First-principles data

## amorphous InGaZnO4 of low density (4.75 g/cm³), 24 In atoms, defect-free, quenched sample 5
LAK on r²SCAN geometries results
remark: such values missed their lab check, which had only other elements; a learned potential made the glass
mean abs(C_Q) of In-115 over all sites: 229 MHz
site-averaged magnitude of the ¹¹⁵In NMR quadrupolar coupling C_Q (21 sites with 5 O in the first coordination shell): 228 MHz
site-averaged magnitude of the ¹¹⁵In NMR quadrupolar coupling C_Q (3 sites with 6 O in the first coordination shell): 235 MHz